According to r2SCAN, Nb5Co2 (I4/mmm) has a DOS near EF (about ±0.2 eV) of 1.161 states/eV per atom, a G_VRH of 32.80 GPa, an isotropic Young's modulus in the Voigt–Reuss–Hill (VRH) scheme of 93.02 GPa, an elastic constant C11 of 254.1 GPa, an elastic constant C12 of 163.2 GPa and an elastic constant C13 of 148.5 GPa.